{"formula": "SnFe₃Hf₂", "sg": "P6₃/mmc, no. 194", "case": "(10-10) slab, 4.4-Å-thick slab", "xc": "HSE06", "calculated VBM–CBM gap [eV]": 0.00}